According to MACE-MPA-0 (machine-learned potential), AuAlSe2 (I-42d, No. 122) (remark: without LO-TO splitting) has a highest-frequency Γ mode without LO–TO splitting of 322 cm-1.